Simulation summary

We ran GGA-PBEsol on tetragonal Sc3Al2N5 (110) [I4/mmm, tetragonal] (6.5 Å film) and found that its IP is 3.67 eV.